Calculated properties

When an O atom (bonded to 2 Ga and 1 Zn; 3.50 Å from the defect) at an O vacancy holding two H (charge 0; as two H on metals; the missing O was bonded to 2 Ga and 1 Zn; nearest metals Ga at 1.9 Å, Zn at 2.1 Å, Ga at 2.5 Å, Ga at 3.1 Å and Zn at 3.4 Å) in amorphous InGaZnO₄ (a-InGaZnO₄) is calculated with LAK on r2SCAN geometries (remark: such values missed their lab check; a learned potential made the glass), the nuclear quadrupole coupling constant C_Q of ¹⁷O is 3.80 MHz.